- orthorhombic Pb3SnSSe3 (space group Amm2, No. 38), neutral Se interstitial (Se_i), 32-site supercell, all Δμ = 0 relative to the elemental phases: hybrid DFT (HSE06) energy of formation 1.39 eV
- triclinic iridium bismuth antimonide IrBiSb (space group P-1, No. 2): hybrid DFT (HSE06) cell length a 6.680 Å, lattice parameter b 6.758 Å, length of lattice vector c 6.834 Å
- hexagonal yttrium platinum aluminum germanide Y3PtAl3Ge2 (space group P-62m, No. 189), neutral O in an interstitial position (O_i), 27-site supercell, all Δμ = 0 relative to the elemental phases: hybrid DFT (HSE06) (remark: doubtful: it includes the strain energy of another functional's geometry) energy of formation -2.89 eV
- hexagonal hafnium osmium arsenide HfOsAs (space group P-62m, No. 189), (10-10) slab, 5.6 Å thick film: DFT (PBEsol) surface formation energy 2.23 J/m²
- CaCO3-IIIb, neutral vacancy on the Ca sublattice (VCa) (8-fold site), 40-site supercell, all Δμ = 0 relative to the elemental phases: r2SCAN+D3(BJ)-ATM (remark: doubtful: it includes the strain energy of another functional's geometry) energy of formation 10.83 eV
- orthorhombic Fe-Pt compound Fe3Pt13 (space group Amm2, No. 38), neutral vacancy on the Pt sublattice (VPt) (site 4 of 7), calculated in a cell of 32 atoms: DFT (LDA) mean density of states in a window of roughly ±0.4 eV centred on E_F 1.095 states/eV per atom, spin polarization ratio near the Fermi energy -14.98 %, net spin magnetization integrated over the cell 25.54 μB, maximum site-projected spin moment 3.205 μB
- cubic cesium uranium iodide Cs2UI6 (space group Fm-3m, No. 225): PET-OMat-S (machine-learned potential) shear modulus (VRH average) 4.29 GPa, VRH-averaged elastic modulus E 10.71 GPa, elastic tensor component C11 11.62 GPa, elastic tensor component C12 4.81 GPa, elastic tensor component C44 5.01 GPa, highest zone-center phonon frequency of the computed cell 142.3 1/cm
- K2PdF4 (space group C2/m), (110) surface, 10.0 Å film: hybrid DFT (HSE06) calculated band gap 4.26 eV
- tetragonal Hf-Pd-Ag compound HfPd2Ag (space group P4/mmm, No. 123), neutral H in an interstitial position (H_i), calculated in a cell of 32 atoms: DFT (PBEsol) mean density of states in a window of roughly ±0.4 eV centred on E_F 0.352 states/eV per atom
- orthorhombic hafnium titanium nickel silicide Hf2TiNi4Si4 (space group Immm, No. 71), neutral vacancy on the Si sublattice (VSi) (next to 2 Hf, 6 Ni and 1 Ti), 33-site supercell, all Δμ = 0 relative to the elemental phases: DFT (r2SCAN) energy of formation 3.71 eV
- L12 PtCu3, Pb-on-Pt substitution (PbPt), substitution level 1/8: BEEF-vdW mean density of states in a window of roughly ±0.4 eV centred on E_F 0.294 states/eV per atom
- AuCu5Sn3Bi3 (space group P3m1), neutral Cu vacancy (site 4 of 5), 36-atom cell, from the pure elements: DFT (r2SCAN) energy of formation 0.40 eV
- monoclinic hafnium tantalum tin selenide HfTaSnSe6 (space group Cm, No. 8), isolated sheet, 1-layer slab: TM (remark: doubtful: it includes the strain energy of another functional's geometry) ΔH_f -0.80 eV/atom
- orthorhombic AgHgSBr (space group Pmma, No. 51): optB88-vdW calculated width of the largest electronic gap close to E_F 1.271 eV, calculated highest occupied to lowest unoccupied eigenvalue gap 1.271 eV
- tetragonal Ru-Fe-Ir compound RuFeIr6 (space group P4/mmm, No. 123), Os-on-Fe substitution (OsFe), substitution level 1/4: MACE-MPA-0 (machine-learned potential) substitutional energy 0.25 eV
- rhombohedral cesium terbium sulfide CsTbS2 (space group R-3m, No. 166), (11-20) slab, 8.1 Å thick film: DFT (PBEsol) ionization potential 3.25 eV
- Li4BaSrO4 (space group C2/m): DFT (LDA) atomic volume 12.5 Å^3/atom
- Fe5Ni6Ge (space group Immm), (001) surface, 5.2 Å film: hybrid DFT (HSE06) (remark: doubtful: the cells may be in different spin or electronic states, so their differences needn't come from the stated change) maximum site-projected spin moment 3.389 μB
- tetragonal Ni-Cu-Zn-Al compound NiCuZnAl (space group P4mm, No. 99): DFT (PBEsol) elastic tensor component C13 139.0 GPa, elastic tensor component C33 168.5 GPa, elastic tensor component C44 111.1 GPa, Poisson's ratio (Hill) 0.342
- La4Ni3O8 (space group Fmmm), Ir substituting for Ni (site 1 of 2), 1 in 6: hybrid DFT (HSE06) (remark: doubtful: the cell isn't fully relaxed) mean density of states in a window of roughly ±0.4 eV centred on E_F 0.018 states/eV per atom, net spin magnetization integrated over the cell 3 μB, maximum site-projected spin moment 1.010 μB
- monoclinic scandium gallium aluminum nitride Sc4GaAl2N7 (space group Cm, No. 8), Ti-on-Sc substitution (TiSc) (site 3 of 4), substitution level 1/12: DFT (r2SCAN) cell length a 13.39 Å, lattice parameter b 3.061 Å, length of lattice vector c 7.512 Å, average nearest-neighbor distance at the 6-coordinate dopant site 2.129 Å, relative change in volume per atom -1.108 %
- tetragonal NaLiTi2Ir2Sn2 (space group P-4m2, No. 115): r2SCANh calculated band gap 1.78 eV
- orthorhombic magnesium lanthanum rhodium silicide MgLaRhSi2 (space group F222, No. 22): MS-PBEl mean density of states in a window of roughly ±0.4 eV centred on E_F 0.468 states/eV per atom
- tetragonal V-Sn compound VSn2 (space group I4/mcm, No. 140), (101) slab, 10.3 Å thick film: DFT (r2SCAN) workfunction 4.37 eV